DFT results

crystal; case; functional; result
second intermediate (Int2) for HF2⁻ attack on GeF3-SiH3 (a cluster representing SiGe) leading to Ge–Si bond rupture in water; "3 further explicit waters, etchant at 1 mol/L, associative path; at this point: adduct"; B3LYP-D4/C-PCM; Ge-Si distance (bond to the leaving group) 2.401 Å
second intermediate in the aqueous oxidation of the Ge-Si bond of GeH2(SiH3)-SiH3 (a cluster model of SiGe) by H2O2 with F⁻; "3 further explicit waters, etchant at 1 mol/L, its parts already together, multistep oxidation; at this point: with the bond broken and nothing in its place"; B3LYP-D4/C-PCM; Ge-Si distance (bond to the leaving group) 4.263 Å
the transition state in the aqueous cleavage of the Ge-Si bond of GeH2(SiH3)-SiH3 (a cluster model of SiGe) by two HF; "3 further explicit waters, etchant at 1 mol/L, its parts already together, direct path with no adduct; at this point: Ge-F forms, Ge-Si breaks and 4 H transfers"; B3LYP-D4/C-PCM; "Ge-Si distance (bond to the leaving group) 3.132 Å; magnitude of the imaginary frequency 409 cm-1; Ge-F distance (forming bond) 1.926 Å; angle between the forming bond and the bond to the leaving group 172 degrees"
first intermediate in the aqueous oxidation of the Ge-Si bond of Ge(OH)2F-SiH3 (a cluster model of SiGe) by HO2⁻; "3 further explicit waters, etchant at 1 mol/L, multistep oxidation; at this point: adduct"; B3LYP-D4/C-PCM; Ge-Si distance (bond to the leaving group) 2.395 Å
second intermediate in the aqueous cleavage of the Ge-Si bond of Ge(OSiH3)(SiH3)2-SiH3 (a cluster model of SiGe under its native oxide) by F⁻; "3 further explicit waters, etchant at 1 mol/L, associative path; at this point: with the bond broken and a new group on the center"; B3LYP-D4/C-PCM; "Ge-Si distance (bond to the leaving group) 3.995 Å; Ge-F distance (new bond) 1.880 Å; angle between the new bond and the bond to the leaving group 128 degrees"
second intermediate in the aqueous cleavage of the Ge-Si bond of Ge(SiH3)(OH)2-SiH3 (a cluster model of SiGe) by F⁻; "no further explicit waters, etchant at 1 mol/L, associative path; at this point: with the bond broken and a new group on the center"; B3LYP-D4/C-PCM; "Ge-Si distance (bond to the leaving group) 4.044 Å; Ge-F distance (new bond) 1.805 Å; angle between the new bond and the bond to the leaving group 104 degrees"
first intermediate in the aqueous cleavage of the Ge-Si bond of Ge(OSiH3)2(SiH3)-SiH3 (a cluster model of SiGe under its native oxide) by F⁻; "3 further explicit waters, etchant at 1 mol/L, associative path; at this point: adduct"; B3LYP-D4/C-PCM; "Ge-Si distance (bond to the leaving group) 2.392 Å; Ge-F distance (new bond) 2.356 Å; angle between the new bond and the bond to the leaving group 79 degrees"
the first transition state in the aqueous oxidation of the Ge-Si bond of Ge(GeH3)2(OH)-SiH3 (a cluster model of SiGe) by H2O2; "3 further explicit waters, etchant at 1 mol/L, multistep oxidation; at this point: Si-O forms and 2 H transfers"; B3LYP-D4/C-PCM; "Ge-Si distance (bond to the leaving group) 2.405 Å; magnitude of the imaginary frequency 609 cm-1"